DFT results

| formula | space group | functional | remark | cell volume per atom [A^3/atom] |
|---|---|---|---|---|
| Zn3PdGa3Sn2 | P-62m | PET-MAD-S 1.6 (machine-learned potential) | doubtful: it relaxed to a cell whose proportions differ from the given one's by over 8% | 19.0 |
| In2Al6AsPSb6 | Cm | DFT (PBEsol) | - | 28.5 |
| UCo4B | P6/mmm | MACE-MPA-0 (machine-learned potential) | - | 12.0 |
| Ti2V2C3 | R3m | r2SCAN meta-GGA | - | 10.6 |